First-principles data

- monoclinic hafnium(IV) oxide in P21/c, no. 14, Hf-site Cd (Cd(Hf)), spin state with total moment 1 μB for defect charge -1 and 0 μB for defect charge -2: r2SCAN (remark: one charge is never the lowest (negative U); such values missed their lab check) accepting-mode phonon energy ħΩ for charge state -1, along the -1/-2 configuration coordinate 22 meV, structural relaxation energy of the q = -2 state from the atomic positions of the q = -1 state 0.86 eV, dimensionless Huang–Rhys coupling constant S for the defect relaxing in charge state -2 from its charge -1 geometry 24, accepting-mode phonon energy ħΩ for charge state -2, along the -1/-2 configuration coordinate 29 meV, PL band width W(0 K) for electron capture by the -1 state 0.49 eV